Calculated properties

DD-r²SCANH predicts that trigonal ordered In0.75Al0.25P0.75As0.25 in P3m1 has a calculated direct band gap of 1.509 eV. PBEsol+SOC gives trigonal BiCr2Te6 in P-31m a density of states within about 0.2 eV of the Fermi energy of 0.498 states/eV per atom, a largest atomic spin magnetic moment of 2.631 μB and a maximum on-site orbital magnetic moment (absolute value) of 0.024 μB. BLYP gives monoclinic Ni3PtGe4 in Pm (+4.5% uniaxial strain along [010]) (remark: doubtful: it relaxed to a cell whose proportions differ from the given one's by over 8%) a density of states within about 0.2 eV of the Fermi energy of 0.522 states/eV per atom, a strain energy E_s of -5.563 meV/atom and a uniaxial tensile stress (negative in compression) of 0.427 GPa. HSE06 predicts that cubic PdRhV6 in Pm-3 has a Poisson's ratio ν_H in the Hill approximation of 0.296, a longitudinal wave velocity of the polycrystalline aggregate of 6.896 km/s, a polycrystalline shear wave velocity of 3.710 km/s and a Debye temperature Θ_D from the average sound velocity of 520.5 K.